Task: estimate the PET-OMAD-S+D3(BJ) (machine-learned potential) result for ordered MgS<sub>0.5</sub>Se<sub>0.5</sub> (I-42d) (-2% biaxial strain in the (001) plane).
Answer: volume per atom 23 Å^3/atom